Computed values

Compound & Case & Theory & Remark & Result \\
\hline
amorphous Al$_{2}$O$_{3}$ surface with an OH density of 7.2 nm⁻² & reaction O-H* + MoO2Cl2 → O-MoO2Cl* + HCl at a full inhibitor layer of butylphosphonic acid (bound by BuPO3H2 + OH* → PC4H10O3* + H2O; 5.4 per nm²), less one molecule per cell,, 1.11 nm² cell & r2SCAN+rVV10 & one patch of a glass that a learned potential made; the reference layer relaxed to a lower form; the slab has a lower form & reacting H-Cl distance at the transition state 1.33 Å; reacting Mo-O distance at the transition state 1.96 Å; reacting O-H distance at the transition state 1.75 Å; reacting Mo-Cl distance at the transition state 2.96 Å \\
amorphous TiO$_{2}$ surface with an OH density of 4.1 nm⁻² & reaction O-H* + TiCl4 → O-TiCl3* + HCl at a full inhibitor layer of acetic acid (bound by AcOH + OH* → C2H3O2* + H2O; 4.1 per nm²), less one molecule per cell,, 1.46 nm² cell & r2SCAN+rVV10 & one patch of a glass that a learned potential made & reacting H-Cl distance at the transition state 1.61 Å; reacting Ti-O distance at the transition state 1.86 Å; reacting O-H distance at the transition state 1.14 Å; reacting Ti-Cl distance at the transition state 2.98 Å \\
amorphous SiO2 with 4.1 OH per nm² & reaction O-H* + MoO2Cl2 → O-MoO2Cl* + HCl at a full inhibitor layer of hexamethyldisilazane (bound by SiMe3(NHSiMe3) + H* → SiC3H9* + SiC3H11N; 2.8 per nm²), less one molecule per cell,, 1.45 nm² cell & r2SCAN+rVV10 & one patch of a glass that a learned potential made; the slab has a lower form & reacting H-Cl distance at the transition state 1.51 Å; reacting Mo-O distance at the transition state 2.05 Å; reacting O-H distance at the transition state 1.27 Å; reacting Mo-Cl distance at the transition state 2.78 Å \\
Cu$_{2}$O(100) slab with 5.6 bridge-bonded OH per nm² (native Cu oxide model) & reaction O-H* + HfCl4 → O-HfCl3* + HCl at a full inhibitor layer of acetylacetone (enol) (bound by Hacac + OH* → C5H7O2* + H2O; 2.8 per nm²), 1.43 nm² cell & r2SCAN+rVV10 & - & reacting H-Cl distance at the transition state 1.34 Å; reacting Hf-O distance at the transition state 1.99 Å; reacting O-H distance at the transition state 1.82 Å; reacting Hf-Cl distance at the transition state 2.69 Å \\
hydroxylated m-ZrO$_{2}$($\bar{1}$11) surface (4.5 bridging OH/nm²) & reaction O-H* + HfCl4 → O-HfCl3* + HCl at a full inhibitor layer of acetylacetone (enol) (bound by Hacac + OH* → C5H7O2* + H2O; 3.0 per nm²), less one molecule per cell,, 1.33 nm² cell & r2SCAN+rVV10 & the reference layer relaxed to a lower form & reacting H-Cl distance at the transition state 1.86 Å; reacting Hf-O distance at the transition state 2.16 Å; reacting O-H distance at the transition state 1.01 Å; reacting Hf-Cl distance at the transition state 3.18 Å \\
amorphous Ta2O5 with 4.7 OH per nm² & reaction O-H* + MoCl5 → O-MoCl4* + HCl at a full inhibitor layer of ethanol (bound by EtOH + OH* → C2H5O* + H2O; 4.7 per nm²), less one molecule per cell,, 1.27 nm² cell & r2SCAN+rVV10 & a surface atom is drawn up, over an unknown barrier; one patch of a glass that a learned potential made; the slab has a lower form & reacting H-Cl distance at the transition state 1.30 Å; reacting Mo-O distance at the transition state 1.75 Å; reacting O-H distance at the transition state 3.38 Å; reacting Mo-Cl distance at the transition state 2.99 Å \\
amorphous HfO$_{2}$ surface with an OH density of 6.7 nm⁻² & reaction [C4H9O3P]H* + HfCl4 → [C4H9O3P]HfCl3* + HCl at a full inhibitor layer of butylphosphonic acid (bound by BuPO3H2 + OH* → PC4H10O3* + H2O; 3.3 per nm²), less one molecule per cell,, 1.19 nm² cell & r2SCAN+rVV10 & one patch of a glass that a learned potential made; the reference layer relaxed to a lower form & reacting H-Cl distance at the transition state 1.41 Å; reacting Hf-O distance at the transition state 2.19 Å; reacting O-H distance at the transition state 1.43 Å; reacting Hf-Cl distance at the transition state 2.85 Å \\
β-Si3N4(0001) with 6.0 OH and 6.0 NH per nm² & reaction O-H* + MoO2Cl2 → O-MoO2Cl* + HCl at a full inhibitor layer of bis(dimethylamino)dimethylsilane (bound by SiMe2(NMe2)2 + H* → SiC4H12N* + C2H7N; 2.0 per nm²), less one molecule per cell,, 1.50 nm² cell & r2SCAN+rVV10 & the slab has a lower form & reacting H-Cl distance at the transition state 1.51 Å; reacting Mo-O distance at the transition state 1.96 Å; reacting O-H distance at the transition state 1.25 Å; reacting Mo-Cl distance at the transition state 2.88 Å \\